## TaEuO₃ (Pm3̄m)
r²SCAN results
volume: 13 Å³ per atom

## MoTa₂TiP₄ (Pmm2)
r²SCAN+rVV10 results
magnetic moment: 0.0 μB per atom

## YSc3 (P63/mmc)
GGA-PBE results
volume: 27 Å³ per atom

## CsPb (P42/nmc)
r²SCAN results
computed least direct gap: 1.08 eV

## Co₃Fe₄ (R3̄m)
r²SCAN results
density: 8.30 g/cm³
energy above competing phases: 26 meV/atom
cohesive energy: 4.87 eV/atom
states at Fermi level: 0.40 per eV per atom

## VHO (P4/mmm)
r²SCAN results
magnetic moment: 0.0 μB per atom

## LuCuO2 (P63/mmc)
r²SCANh results
magnetic moment: 0.0 μB per atom

## CrInCl₃ (Cc)
r²SCAN+U+rVV10 results
largest atomic moment: 3.43 μB
magnetisation: 0.00 T
lead of parallel spins over the best other order: -16 meV per magnetic atom

## ZrU₄SiSb₃ (P6̄c2)
GGA-PBE results
largest atomic moment: 2.37 μB
magnetisation: 0.00 T
size of the spin polarisation at Fermi level: 0.0 %
lead of parallel spins over the best other order: -11 meV per magnetic atom

## Na₅Te₃ (I4/m)
r²SCAN+rVV10 results
volume: 28 Å³ per atom

## ZrScNa₃Se₅ (Cm), gap: HSE06, wavelength: 589, thickness: 500
r²SCAN with independent particles and HSE06's gap, where absorption reaches 1 per μm results
remark: by direct transitions alone, 0.16 eV above the indirect gap
photon energy at which absorption reaches 1 per μm: 1.62 eV

## CuLaP₂ (I4/mmm)
r²SCAN results
formation energy: -1.0 eV per atom